Simulation summary

Crystal, Space group, System, Theory, Remark, Result
tetragonal MgScS2I, I-4m2, -, PBE0, -, computed Eg^dir 3.929 eV
D022 VAl3, I4/mmm, "+3.6% biaxial strain in the (001) plane, other dimensions held", WC, -, computed VBM–CBM gap 0.00 eV
In2Ga3N5, R3m, -, PW91, -, atomic volume 13.7 Å³/atom
orthorhombic PdNiGe2, Pmn2_1, "uniaxial strain ∥ [001]: +2%, transverse dimensions constant", GGA-PBEsol, -, density of states within about 0.2 eV of the Fermi energy 0.329 states/eV per atom; E_strained − E_unstrained 3.229 meV per atom; applied uniaxial stress (σ > 0 for tension) 3.630 GPa
orthorhombic Ag5AuIn2, C222, +1.6% [010] uniaxial strain, PET-OMat-S (machine-learned potential), -, E_strained − E_unstrained 0.662 meV per atom; applied uniaxial stress (σ > 0 for tension) 0.642 GPa
tetragonal InNaO, P4/mmm, -, DFT-LDA, -, "single-crystal elastic constant C13 25.52 GPa; single-crystal elastic constant C33 259.9 GPa; single-crystal elastic constant C44 40.91 GPa; ν (Hill average) 0.221; vL (polycrystal) 4.683 km/s; speed of sound (shear waves, polycrystal) 2.804 km/s"
cubic LAO, Pm-3m, -1.5% [111] uniaxial strain, SevenNet-l3i5 (machine-learned potential), without LO-TO splitting, highest-frequency Γ mode without LO–TO splitting 645 cm^-1
rhombohedral Na2HCl, R-3m, biaxially strained by -0.5% in the (10-10) plane, GGA-PBE, -, frequency of the lowest Γ-point optical mode (negative values denote imaginary frequencies) 123.1 cm^-1; average ε∞ 2.766; directionally averaged long-wavelength refractive index 1.663
tetragonal Zr2HF, P-4m2, -, GGA-PBE, -, density 5.748 g/cm³; mean distance to the closest neighbouring atom 2.073 Å; unit-cell edge length a 3.275 Å; lattice parameter c 5.453 Å; mean distance d_avg of the 2 nearest atoms from the Zr site 2.011 Å
CsCoNb2O7, Pmc21, -, PBE+U, -, unit-cell edge length a 11.32 Å; b-axis lattice constant 5.244 Å; lattice parameter c 5.316 Å
cubic Mn3InN, Pm-3m, -, AM05, -, spin polarization around the Fermi energy -42.75 %; largest atomic spin magnetic moment 1.085 Bohr magnetons
trigonal Cu2GaAl2, P3m1, -, MACE-MPA-0 (machine-learned potential), -, enthalpy of formation -0.14 eV/atom